Calculated properties

rev-vdW-DF2 run on the reaction CH3C(C)C* → CH3CC* + C* on Ru(0001) finished: TS bond distance of the cleaving C–C bond = 2.05 angstrom, magnitude of the imaginary vibrational wavenumber at the saddle point, slab kept rigid = 372 1/cm, Q_ads^TS (Bader, net) = -0.98 e, ZPVE correction to the forward barrier height = -0.06 eV